Ru(0001), with a full layer of H in fcc hollows, C atom (bonded to 3 H, and to Ru of the surface) of intact adsorbed CH3, coverage 0.99 per nm² / r²SCAN ΔSCF on r²SCAN+rVV10 geometries (remark: not checked against measurements; at best metastable, as a reacted form is lower) / EB(C 1s) + Φ(adsorbate-free surface) − EB(C 1s of C bonded to 4 H in gas-phase CH4): -3.15 eV / initial-state C 1s binding energy shift (vs. C bound to 4 H in gaseous CH4, work function of the adsorbate-free surface added): 0.99 eV / final-state (FS) term of the C 1s CLS (ref. C bound to 4 H in CH4 gas, adsorbate-free surface WF added): -4.14 eV
F-terminated m-HfO2(-111) (18.3 F nm⁻²), C atom (bonded to 2 H and 2 C) of intact adsorbed EtCOOH, coverage 0.76 per nm² / PBEsol ΔSCF on r²SCAN+rVV10 geometries (remark: not checked against measurements; the surface is metastable, as it has a lower form; a bond of the surface opens) / core-level C 1s binding-energy shift (relative to C bonded to 2 H and 2 C in gaseous EtCOOH): 0.19 eV
amorphous SiO2 with 4.1 OH per nm², C atom (in a molecule with no bond to the surface; bonded to 3 H and Si; one of 6 alike) of intact adsorbed SiMe3(NHSiMe3), coverage 0.69 per nm² / PBEsol ΔSCF on r²SCAN+rVV10 geometries (remark: not checked against measurements; one small patch, and a learned potential made the glass; the surface is metastable, as it has a lower form) / core-level C 1s binding-energy shift (relative to C bonded to 3 H and Si in gaseous SiMe3(NHSiMe3)): -0.26 eV
clean β-Si3N4(0001) surface, C atom (in C3H7O; bonded to H, O and 2 C) of reacted iPrOH (split into C3H7O (on Si) and H (on N)), coverage 0.67 per nm² / r²SCAN ΔSCF on r²SCAN+rVV10 geometries (remark: not checked against measurements; the surface is metastable, as it has a lower form; other products may be lower) / ΔBE(C 1s) vs. gas-phase iPrOH C bonded to H, O and 2 C: -0.70 eV / initial-state part of the C 1s shift (relative to C bonded to H, O and 2 C in gaseous iPrOH): 0.53 eV / final-state (screening) part of the C 1s shift (relative to C bonded to H, O and 2 C in gaseous iPrOH): -1.23 eV